- CsCl-type cesium auride, uniaxial strain ε = -1.2% along [001]: r2SCAN+D3(BJ) hole mass (harmonic mean over directions) 0.186 m_e, energy relative to the unstrained cell 0.267 meV/atom, uniaxial stress, positive in tension -0.189 GPa
- hafnium zirconium oxide (Hf₂ZrO₆) (P3̄m1), external pressure of 10 GPa: DFT-PBE hole mass (harmonic mean over directions) 0.714 m_e
- CsScMo2O8 (P-3m1), -0.5% uniaxial strain along [1-100]: DFT-r2SCAN (remark: doubtful) hole mass (harmonic mean over directions) 3.477 m_e
- sodium bismuth tin oxide (NaBiSn₂O₆) (R3), external pressure of 4 GPa: DFT-PBE hole mass (harmonic mean over directions) 1.533 m_e
- ordered CdSe₀.₈Te₀.₂ (I4̄m2): DFT-PBEsol hole mass (harmonic mean over directions) 0.122 m_e
- Al₃P₂As (P3m1): DFT-PBEsol hole mass (harmonic mean over directions) 0.307 m_e
- rubidium sodium lithium oxide (RbNaLi₂O₂) (Pmn2₁): DFT-PBEsol hole mass (harmonic mean over directions) 1.803 m_e
- rutile (titanium dioxide), biaxial ε_∥ = +2.4%, (110) plane: PW91 hole mass (harmonic mean over directions) 3.086 m_e; vs observed: unstrained TiO2 (anatase, I41/amd): hole mass 0.8 m_e (298 K)